Computed values

- wet-etch step in which aqueous F⁻ breaks the Si-Cl bond of SiH(SiH$_{3}$)$_{2}$-Cl (a model cluster for silicon previously etched with a halogen), 1 M etchant, 3 more waters treated explicitly, associative channel: ωB97M-V/SMD//B3LYP-D4 (remark: this method missed its lab check; rough, as its top isn't a saddle) ΔE‡_elec(gas) contribution to ΔG‡ (25 °C) 74.4 kJ mol⁻¹, continuum solvation contribution to the Gibbs energy of activation at 25 °C -40.1 kJ mol⁻¹, contribution of the zero-point energy change to the free energy of activation at 25 °C -2.7 kJ mol⁻¹, thermal enthalpy part of the Gibbs energy barrier at 25 °C -0.8 kJ mol⁻¹, activation entropy term −TΔS‡ at 25 °C 0.4 kJ mol⁻¹
- non-crystalline In–Ga–Zn oxide with [In]:[Ga]:[Zn] = 10:1:1, O atom (neighbours Zn at 1.94 Å (which has 4 O), In at 2.15 Å (4 O), In at 2.21 Å (5 O), In at 2.30 Å (5 O); 2.46 Å from the defect) at an O vacancy holding two H (charge 0; as two H on metals; the missing O was bonded to 3 In; nearest metals In at 1.7 Å, In at 2.3 Å, In at 2.3 Å, In at 3.1 Å and In at 3.6 Å): r²SCAN (remark: not checked against measurements; a learned potential made the glass; with the core hole its sign may differ) initial-state O 1s core-level binding energy shift relative to the O average in the defect-free film 0.41 eV, initial-state O 1s core-level binding energy shift relative to the same atom in the defect-free structure 0.35 eV
- monoclinic gallium sesquioxide, substitutional copper impurity at the gallium site (CuGa), charge +1, spin 3/2, on the Ga site with 6 O at a mean 2.00 Å, about Cs symmetry, nucleus: Ga with 4 O at 1.82 to 1.89 Å, 3.4 Å from the atom with the most spin, mean of 2 alike: DD-PBE0 on HSE06 geometries ⁶⁹Ga quadrupole coupling constant 25.4 MHz, spin-up minus spin-down electron count in the atom's Voronoi cell -0.002 electrons
- gas-phase reaction Ni(EtCp)2 → Ni(cyclo[C(CH2)CHCHCHCH])(EtCp) + CH3: optB88-vdW//PBE0-D3(BJ) (remark: not checked against measurements) reaction enthalpy Δ$_{r}$H at T = 298 K 235.4 kJ mol⁻¹
- interstitial H in the near-interface region of the Al$_{2}$O$_{3}$/Al$_{0.25}$Ga$_{0.75}$N(0001) system, a-Al$_{2}$O$_{3}$/Al$_{0.25}$Ga$_{0.75}$N(0001) (Ga face) interface 1, 5.0 Å into the a-Al$_{2}$O$_{3}$, 1 O bonded at q = +1, 2 Al bonded at q = -1: TASK (remark: one site in one model; shallow levels aren't counted; its depth differs with its charge) q(E$_{F}$ = E$_{VBM}$), Al$_{0.25}$Ga$_{0.75}$N 1 e, thermodynamically stable charge state at E$_{F}$ = E$_{CBM}$ in Al$_{0.25}$Ga$_{0.75}$N -1 e
- reduced-density amorphous InGaZnO$_{4}$ (ρ = 5.53 g cm⁻³), Ga atom (bonded to 4 O; 3.37 Å from the defect) at an O vacancy holding two H (charge +2; as one H on metal and a hydroxyl; the missing O was bonded to 4 In; nearest metals In at 2.3 Å, In at 2.3 Å, In at 2.3 Å, In at 2.6 Å and Ga at 3.6 Å): r²SCAN (remark: such values missed their lab check; a learned potential made the glass) ⁷¹Ga quadrupole coupling C_Q (eQV_zz/h) 19.6 MHz, quadrupole asymmetry parameter η 0.36
- La/Al co-doped SrTiO$_{3}$ perovskite (1 La replacing Sr and 1 Al replacing Ti per 4 f.u.), zero-stress geometry in P1, lowest-energy atomic arrangement found, axes chosen so that a$_{pc}$ ≤ b$_{pc}$ ≤ c$_{pc}$: GGA-PBEsol (remark: the same calculation in r2SCAN+rVV10 missed its lab check; functionals disagree on whether it's polar; the cell is polar, so this may be a frozen ferroelectric's response; omits the quantum motion that keeps real SrTiO3 non-polar) soft-mode frequency along the a axis 87 cm-1, ω$_{soft}$ (E ∥ b) 87 cm-1, soft TO mode frequency for E ∥ c 145 cm-1, fraction of the a-axis ionic permittivity due to the soft mode 0.23, soft-mode fraction of the ionic dielectric constant along b 0.17, Δε$_{soft}$/ε$_{ion}$ along c 0.18
- copper substituted for one ruthenium atom 2.2 Å beneath the CsCl-type RuSi(110) surface terminated by both ruthenium and silicon: BEEF-vdW on rescaled rev-vdW-DF2 geometries (remark: the same calculation in rev-vdW-DF2 missed its lab check on pure metals) Cu_Ru defect formation energy with chemical potentials from solid Cu and solid Ru 1.74 eV, seg. energy (ref. like site at depth 4.2 Å, negative favors this site) -0.54 eV
- substitutional Al on the Hf site with a paired O vacancy at the 180° domain boundary on the (100) plane in polar Pca2₁ Hf$_{0.5}$Zr$_{0.5}$O$_{2}$, tetragonal distortion pattern retained, polar layers in registry, alternating cation planes along [001], q = +1, defect pair at fractional coordinates (0, 0, 0) and (0.25, -0.25, 0.25) of the nonpolar parent, 3-coordinate O site, 51 Å² of wall per pair, wall migration without oxygen leaving its cation tetrahedron: HSE06 on r²SCAN+rVV10 geometries (remark: not checked against measurements; depends on the cell's width) total barrier to moving the same area of domain wall with no defect present 0.297 eV
- the reaction Al(Me-amd)(C2H5)* → Al(C2H5)* + Me-amd* on Al-terminated RuAl(100), Me-amd: N,N'-dimethylacetamidinate: harmonic transition-state theory on rev-vdW-DF2 (remark: this method missed its lab check on barriers) log10 of the forward rate constant in s⁻¹ at 200 °C 6.4, log10 of the forward rate constant in s⁻¹ at 300 °C 7.8, log10 of the forward rate constant in s⁻¹ at 400 °C 8.8, log10 of the backward rate constant in site⁻¹ s⁻¹ at 300 °C and unit coverages 9.4
- HN(CH$_{3}$)$_{2}$* → N(CH$_{3}$)$_{2}$* + H* on Cu(111): RPBE//rev-vdW-DF2 transition-state energy relative to the adsorbed reactant 1.68 eV, E$_{a}$,app (from the gas-phase reactant) 1.62 eV
- SiH$_{2}$Cl$_{2}$ adsorbate on Rh(211): optB88-vdW//rev-vdW-DF2 (remark: the same calculation in rev-vdW-DF2 missed its lab check on binding energies) Gibbs adsorption energy within the harmonic approximation at 200 °C and 10 Pa 0.28 eV, Gibbs adsorption energy within the harmonic approximation at 300 °C and 10 Pa 0.52 eV, Gibbs adsorption energy within the harmonic approximation at 400 °C and 10 Pa 0.76 eV
- β-trisilicon tetranitride, magnesium–hydrogen complex (Mg$_{\mathrm{Si}}$–H$_{\mathrm{i}}$), charge 0, spin 1/2, about Cs symmetry, nucleus: Si with 4 N at 1.73 to 1.74 Å, 3.33 Å from the atom with the most spin, mean of 2 alike: r²SCAN on HSE06 geometries spin-up minus spin-down electron count in the atom's Voronoi cell 0.001 electrons
- α-quartz SiO2 (P3221), B on Si's site next to C on O's site, charge -1, spin 1, about C1 symmetry, nucleus: Si with 3 O at 1.63 to 1.64 Å and 1 C at 1.78 Å, 1.78 Å from the atom with the most spin: HSE spin-up minus spin-down electron count in the atom's Voronoi cell 0.087 electrons, l = 0 projected spin population in the atom's PAW sphere -0.006 electrons, local p-channel spin population (PAW-sphere projection) 0.008 electrons, d-projected spin magnetization within the atom's PAW sphere 0.030 electrons
- gas-phase dissociative electron attachment e⁻ + 2-C4F8 → CF3CFCCF3 + F⁻, parent molecule: (E)-octafluoro-2-butene: PBE0-D3(BJ)//ωB97X-D3(BJ) (remark: not checked against measurements) thermodynamic energy threshold E$_{thr}$ at 0 K 1.74 eV
- diamond cubic elemental silicon, aluminum–tin complex (AlSi–SnSi), charge-state-specific ground-state geometry: HSE (remark: the pair may not be bound) relaxation volume of the defect with charge -1, electron chemical potential at the VBM 16.5 Å³, relaxation volume for q = -1, E$_{F}$ at the CBM 19.3 Å³, linear strain dependence of the formation energy under in-plane biaxial tension on (001), defect charge -1, Fermi level pinned at the valence band edge -127 meV/%, dE_f/dε for uniaxial stress ∥ [110] (ε > 0 in tension, q = -1, E$_{F}$ = E$_{VBM}$, min. over orientations) -62 meV/%, strain coefficient of the formation energy (tension positive) for uniaxial loading along [110] with free lateral relaxation, most positive over orientations, charge -1, Fermi level at E$_{V}$ -57 meV/%
- substitutional Si on Al sites at the RuAl(110)/TiN(111) interface (Ti-terminated TiN), one solute per 1.64 nm² of interface, lattice-matched at 13:21 surface cells with a 11.3° twist, mismatch strain of 1.7% and -1.2% taken up by TiN: r²SCAN (remark: this method missed its lab check; an idealized interface, with no sites tried inside the TiN; the conductor would break within itself first) Rice-Wang change in cleavage work per impurity atom (negative when embrittling), impurity left on the TiN side of the cleaved interface 3.36 eV, W$_{sep}$(segregated) − W$_{sep}$(clean) per unit area, solute on the TiN fracture surface 0.33 J m⁻²
- bare amorphous HfO2, ligand transfer O* + NbF5 → O-NbF4* + F*, which hands F to a top Hf atom (originally bonded to 5 O), 1.19 nm² cell: r²SCAN+rVV10 (remark: not checked against measurements; a higher saddle may lie on the way; one patch of a glass that a learned potential made) E$_{TS}$ relative to the separated reactants -3.33 eV, reverse reaction barrier 0.13 eV
- TiN (100), bare, reaction SiMe2(NMe2)2 → C6H17N2Si* + H* (by C-H scission, with the H going to the surface's N; SiMe2(NMe2)2 = bis(dimethylamino)dimethylsilane), surface cell area 1.16 nm²: rev-vdW-DF2//r²SCAN+rVV10 (remark: r2SCAN+rVV10 missed its lab check on barriers) activation barrier relative to the adsorbed state 1.30 eV, apparent activation energy relative to the separated reactants 0.12 eV
- bare Ru(0001) versus amorphous Si3N4 with 4.3 NH2 and 4.3 NH per nm², initial uptake of MoF6 with no inhibitor, precursor at 10 Pa: transition-state theory on rev-vdW-DF2//r²SCAN+rVV10 (no better than guessing on published processes) (remark: this method missed its lab check on sticking probabilities; first steps on ideal surfaces, not a film's selectivity; one patch of a glass that a learned potential made; the limits are for a further step that takes 1 s or no time; the slab has a lower form; this approach missed its lab check on selectivity) lower bound on the base-10 logarithm of the uptake rate on Ru(0001) relative to Si$_{3}$N$_{4}$ at 400 °C 0.6, lower bound on the base-10 logarithm of the uptake rate on Ru(0001) relative to Si$_{3}$N$_{4}$ at 550 °C -1.6, upper limit of the common logarithm of the uptake rate on Ru(0001) divided by that on Si$_{3}$N$_{4}$, 400 °C 2.9, upper limit of the common logarithm of the uptake rate on Ru(0001) divided by that on Si$_{3}$N$_{4}$, 550 °C 3.3
- layer of atomic H on the Al/Rh-terminated RhAl(110) surface, 10.6 H atoms per nm²: rev-vdW-DF2 (remark: this method missed its lab check on pure metals) mean adsorption energy per H atom (H taken from gaseous ½ H2, negative if exothermic) -0.31 eV
- gas-phase reaction ZnBr2 → ZnBr + Br: a collision-limit estimate on PBE0-D3(BJ) with Lindemann falloff (remark: not checked against measurements) log10 of an upper bound on the rate constant in s⁻¹ at 300 °C, in 100 Pa of N$_{2}$ -22.0
- attack of HF$_{2}$⁻, accompanied by NH$_{4}$⁺, that cleaves the Si–O bond of SiF$_{3}$-OSiH$_{3}$ (a molecular model of SiO$_{2}$) in water, extra explicit H2O: 3, etchant: 1 mol/L, preassociated, mechanism: associative: ωB97M-V/SMD//B3LYP-D4 (remark: this method missed its lab check) Gibbs free energy of activation ΔG‡ at 25 °C for the greatest climb from the reactants or any previously reached minimum 21.1 kJ mol⁻¹, log10 of the Eyring rate constant per bond (s⁻¹) at 25 °C and 1 M preassociated etchant 9.1
- the reaction Ir(EtCp)(cod)* → Ir(cyclo[CCH2CH2CHCHCH2CH2CH])(EtCp)* + H* on Ir(111) precovered with 5.6 NH per nm², 1.61 nm² cell, cod: 1,5-cyclooctadiene: r²SCAN+rVV10//rev-vdW-DF2 (remark: the same calculation in rev-vdW-DF2 missed its lab check on clean surfaces' barriers; the layer has a lower arrangement that the search missed; the layer rearranges into a higher form than its reference, and a lower one may exist; the search may have missed a lower arrangement of the layer; it binds differently on the clean surface) E$_{TS}$(covered) − E$_{TS}$(clean), both relative to the gas phase 1.02 eV